CaMgZnAs2 (P3m1, trigonal) (temperature: 900, bands: hse06, doping: 20) was studied in Boltzmann transport at a constant relaxation time (r2SCAN's bands fitted to HSE06's, with spin-orbit coupling), where its Seebeck coefficient at 900 K and a hole concentration of 10²⁰ cm⁻³ in the constant relaxation time approximation equals 217 uV/K, its p-type conductivity mass at 900 K and a doping level of 10²⁰ cm⁻³ equals 0.57 m_e, its complexity factor (p-type, 10²⁰ carriers/cm³, 900 K) equals 1.6, its (S²σ)_max for hole doping (CRTA, τ = 10 fs, T = 900 K) equals 34.0 μW/(cm K²), its peak thermoelectric power factor (PF) for holes along the most favourable axis at 900 K with a constant relaxation time of 10 fs equals 34.3 μW/(cm K²) and its p-type power factor anisotropy at 900 K (best-axis peak over worst-axis value at the same doping) equals 1.0.